Pt, -0.5% biaxial strain in the (110) plane
functional: DFT (PBEsol)
ρ(300 K): 8 micro-ohm cm
lab value: unstrained Pt (fcc, Fm-3m): resistivity = 9.8 μΩ cm (273 K)

rhombohedral potassium sodium lithium antimonide KNaLiSb [R3m, no. 160]
functional: DFT (PBEsol)
theoretical E_g: 0.2 eV

trigonal Au-Cu-Al compound Au2CuAl3 [P-3m1, no. 164]
functional: DFT (PBEsol)
lowest zone-center optical phonon frequency (negative if imaginary): 13.19 cm-1

monoclinic gallium aluminum selenide GaAlSe3 [Cc, no. 9], on the lattice of GaAlS3
functional: HSE06 hybrid DFT
theoretical E_g: 2.3 eV

orthorhombic W-Ru-Co-Pt compound WRuCoPt [Pmmm, no. 47]
functional: PBEsol+SOC
magnetic moment: 0.1 μB/atom

cubic La-Y-Cu-Zn compound LaYCuZn [F-43m, no. 216]
functional: PET-MAD-S 1.6 (machine-learned potential)
aggregate compressional wave velocity V_P: 3.719 km/s
v_t (polycrystal): 1.865 km/s
θ_D from the mean sound velocity: 217.8 K

trigonal sodium strontium gallium fluoride NaSrGaF6 [P312, no. 149]
functional: DFT-LDA
V/N: 14 Å³ per atom

YZrPb [P4/nmm]
functional: HSE12s
DOS near E_F (about ±0.4 eV): 0.588 states/eV per atom